Calculated properties

At the r2SCAN+rVV10 level, Hg4Ga2Te6IBr (P1, triclinic) shows a calculated minimum direct band gap of 1.21 eV.

At the HSE06 level, AlSi2P (R3m, rhombohedral) shows a calculated minimum direct band gap of 2.29 eV, a theoretical density of 2.32 g/cm³ and a signed distance to the hull of all other phases (positive above) of 78 meV atom⁻¹.

At the HSE06 level, MoPo2 (P63/mmc, hexagonal) shows a calculated minimum direct band gap of 1.24 eV.

At the HSE06 level, RbBiO2 (rubidium bismuth oxide) (C2/c, monoclinic) shows a calculated minimum direct band gap of 3.05 eV and a calculated Eg^SOC of 2.99 eV.